Ag2GeSTe2 (space group Cmc21), +1.6% uniaxial strain along [100]
functional: LAK
energy relative to the unstrained cell: 0.665 meV/atom
uniaxial stress, positive in tension: 0.445 GPa

HgAsP (space group C2, #5), -3.6% uniaxial strain parallel to [010]
functional: DFT-PBEsol
remark: doubtful
energy relative to the unstrained cell: 6.801 meV/atom